Computed values

Within an independent-particle absorption spectrum (r²SCAN+U+rVV10), RbMo3Cl7 in C2/c, monoclinic is found to have a photovoltaic efficiency limit for an absorber thickness of 30 nm of 2.2 %.
CdZnTe2 in I-42d, tetragonal was studied in an independent-particle absorption spectrum (r²SCAN+rVV10, shifted to HSE06's gap), where its photovoltaic efficiency limit for an absorber thickness of 30 nm equals 6.27 %, its theoretical absorption onset relative to the band gap equals 0.05 eV, its optical anisotropy Δn (589 nm) equals 0.030 and its refractive index at 589 nm equals 3.07.
Within an independent-particle absorption spectrum (r²SCAN+U+rVV10), Cs2KMoBr6 in Fm-3m is found to have a photovoltaic efficiency limit for an absorber thickness of 30 nm of 0.0 %.
InAlSeS2 in P6_1, hexagonal was studied in an independent-particle absorption spectrum (r²SCAN+rVV10, shifted to HSE06's gap), where its photovoltaic efficiency limit for an absorber thickness of 30 nm equals 1.04 %, its theoretical absorption onset relative to the band gap equals 0.24 eV, its optical anisotropy Δn (589 nm) equals 0.006 and its refractive index at 589 nm equals 2.53.
CsSb2S4 in P-1, triclinic was studied in an independent-particle absorption spectrum (r²SCAN+rVV10, shifted to HSE06's gap), where its photovoltaic efficiency limit for an absorber thickness of 30 nm equals 4.8 %, its theoretical absorption onset relative to the band gap equals 0.51 eV, its optical anisotropy Δn (589 nm) equals 0.532 and its refractive index at 589 nm equals 3.03.
Within an independent-particle absorption spectrum (r²SCAN+rVV10, shifted to HSE06's gap), In2AlN3 in Cmc2_1, orthorhombic is found to have a photovoltaic efficiency limit for an absorber thickness of 30 nm of 6.2 %, a theoretical absorption onset relative to the band gap of 0.03 eV, an optical anisotropy Δn (589 nm) of 0.041 and a refractive index at 589 nm of 2.64.